With DFT (r2SCAN), we obtain for Hf5Fe4Ag in P4/mmm a Fermi-level DOS including spin-orbit effects of 0.44 per eV per atom. Calculations on ZrNbSnC in P-3m1 with DFT (r2SCAN) yield a Fermi-level DOS including spin-orbit effects of 0.35 per eV per atom. Calculations on AgAu2Sn4 in C2/m with DFT (r2SCAN) yield a Fermi-level DOS including spin-orbit effects of 0.35 per eV per atom. Calculations on Pd8PtIn2 in C2/m with DFT (r2SCAN) yield a Fermi-level DOS including spin-orbit effects of 0.63 per eV per atom. With DFT (r2SCAN), we obtain for Y2W4Ni3C3 in C2/c a Fermi-level DOS including spin-orbit effects of 0.59 per eV per atom and an atomisation energy per atom including spin-orbit effects of 6.45 eV/atom. Calculations on Mg4Rh5Ir in P4/mmm with DFT (r2SCAN) yield a Fermi-level DOS including spin-orbit effects of 0.61 per eV per atom and an atomisation energy per atom including spin-orbit effects of 4.26 eV/atom. With DFT (r2SCAN), we obtain for TaNb2Ir in P42/mmc a Fermi-level DOS including spin-orbit effects of 0.46 per eV per atom and an atomisation energy per atom including spin-orbit effects of 7.18 eV/atom. Calculations on CaAuSb in P63mc with DFT (r2SCAN) yield a Fermi-level DOS including spin-orbit effects of 0.02 per eV per atom. Calculations on La2Au3Ga6 in P-62m with DFT (r2SCAN) yield a Fermi-level DOS including spin-orbit effects of 0.48 per eV per atom. Calculations on Ba4PtSn in C2/c with DFT (r2SCAN) yield a Fermi-level DOS including spin-orbit effects of 0.61 per eV per atom. Calculations on Ba4PdAu2 in C2/m with DFT (r2SCAN) yield a Fermi-level DOS including spin-orbit effects of 0.57 per eV per atom. With DFT (r2SCAN), we obtain for PdPtSe2 in P-4m2 a Fermi-level DOS including spin-orbit effects of 0.15 per eV per atom. With DFT (r2SCAN), we obtain for Ti10GaSb5 in I422 a Fermi-level DOS including spin-orbit effects of 0.87 per eV per atom. Calculations on YPtAl2 in Pnma with DFT (r2SCAN) yield a Fermi-level DOS including spin-orbit effects of 0.27 per eV per atom and an atomisation energy per atom including spin-orbit effects of 5.15 eV/atom. Calculations on Y5AsTe5 in C2/m with r2SCAN+rVV10 yield a Fermi-level DOS including spin-orbit effects of 0.33 per eV per atom. Calculations on Y4RuIr2 in R-3m with DFT (r2SCAN) yield a Fermi-level DOS including spin-orbit effects of 0.46 per eV per atom and an atomisation energy per atom including spin-orbit effects of 5.71 eV/atom. Calculations on Y8Ge3SbTe4 in R-3m with r2SCAN+rVV10 yield a Fermi-level DOS including spin-orbit effects of 0.17 per eV per atom. With DFT (r2SCAN), we obtain for HfZrPd2Cu2In2 in P-4m2 a Fermi-level DOS including spin-orbit effects of 0.36 per eV per atom. With r2SCAN+U, we obtain for FeCr2IrO8 in Cmmm a Fermi-level DOS including spin-orbit effects of 0.37 per eV per atom. With DFT (r2SCAN), we obtain for NiAuSb4 in P21/c a Fermi-level DOS including spin-orbit effects of 0.50 per eV per atom. With DFT (r2SCAN), we obtain for Y4SnCBi in Cmcm a Fermi-level DOS including spin-orbit effects of 0.59 per eV per atom. Calculations on SrW6S8 in R-3 with DFT (r2SCAN) yield a Fermi-level DOS including spin-orbit effects of 0.45 per eV per atom. With DFT (r2SCAN), we obtain for Y2IrAu3Al4 in P-4m2 a Fermi-level DOS including spin-orbit effects of 0.48 per eV per atom. With DFT (r2SCAN), we obtain for Ti2WCu in P4/mmm a Fermi-level DOS including spin-orbit effects of 0.96 per eV per atom and an atomisation energy per atom including spin-orbit effects of 5.24 eV/atom.